Simulation summary

With r2SCAN+rVV10, we obtain for SnNi5Se2 (Fmmm, orthorhombic) a lattice parameter a of 5.184 angstrom, a b-axis length of 5.185 angstrom, a unit-cell parameter c of 18.10 angstrom, a D_calc of 7.782 g cm⁻³, a mean distance to the closest neighbouring atom of 2.383 angstrom and an average nearest-neighbor distance around Sn (CN = 12) of 2.603 angstrom. Calculations on InMoO4 (Cmmm, orthorhombic) with r2SCAN meta-GGA yield a lattice parameter a of 6.650 angstrom, a b-axis length of 6.785 angstrom, a unit-cell parameter c of 3.201 angstrom, a D_calc of 6.319 g cm⁻³, a mean distance to the closest neighbouring atom of 1.978 angstrom and a separation of the closest pair of atoms of 1.889 angstrom. With r2SCAN meta-GGA, we obtain for Ir3Y5 (P63/mcm, hexagonal) a lattice parameter a of 8.307 angstrom and a unit-cell parameter c of 6.257 angstrom. With DFT (PBEsol), we obtain for Ba2PtPd3Ga4 (C222) a lattice parameter a of 6.296 angstrom, a b-axis length of 6.303 angstrom and a unit-cell parameter c of 10.35 angstrom.